MACE-MPA-0+D3(BJ) (machine-learned potential) run on PtS4Zr (P2/m, #10), +1% isotropic strain within the (100) plane finished: energy relative to the unstrained cell = 1.638 meV/atom, mean in-plane stress, positive in tension = 1.276 GPa
PBEsol run on strontium orthovanadate (R-3m, #166), -1.5% isotropic strain within the (0001) plane finished: energy relative to the unstrained cell = 2.958 meV/atom, mean in-plane stress, positive in tension = -2.089 GPa
PBEsol run on Ba2NbO6Tl (R-3, #148), uniaxial strain ∥ [0001]: +1.6%, transverse dimensions constant finished: energy relative to the unstrained cell = 2.349 meV/atom, uniaxial stress, positive in tension = 3.140 GPa
LAK run on AlFeSn (I4mm, #107), +0.75% isotropic strain within the (001) plane (remark: doubtful: the cells may be in different spin or electronic states, so their differences needn't come from the stated change) finished: energy relative to the unstrained cell = -7.680 meV/atom
MACE-MPA-0 (machine-learned potential) run on lithium hexafluorostannate (P321, #150), -1% isotropic strain within the (10-10) plane finished: energy relative to the unstrained cell = 0.461 meV/atom, mean in-plane stress, positive in tension = -0.603 GPa
r2SCAN run on Cr6IrRh (Pm-3, #200), -2% isotropic strain within the (001) plane (remark: doubtful) finished: energy relative to the unstrained cell = 16.75 meV/atom
PBEsol run on Pt9AuSn2 (P4/mmm), +2% biaxial strain in the (001) plane (remark: doubtful) finished: energy relative to the unstrained cell = 6.679 meV/atom
LDA run on chalcopyrite MgSiAs2 (I-42d), -3% biaxial strain in the (100) plane finished: energy relative to the unstrained cell = 12.31 meV/atom, mean in-plane stress, positive in tension = -2.921 GPa